DFT results

- NaHg2GaS4 (I-42m, tetragonal): LDA calculated energy gap 0.8 eV
- ScInO3 (Pmn2_1, orthorhombic): vdW-DF2 (remark: doubtful: the cell and its end members may not have kept one structure) mixing enthalpy with respect to Pnma Sc2O3 and Pnma In2O3 27.47 meV atom⁻¹